Computed values

Measurements on NaH3Se2O6 (P21/c) find a formation enthalpy of -1316.6 kJ/mol (single crystal, 298.15 K, solution/reaction calorimetry).
Task: estimate the PBE0 result for sodium trihydrogen selenite (space group P2₁/c, #14).
Answer: enthalpy of formation -1.03 eV per atom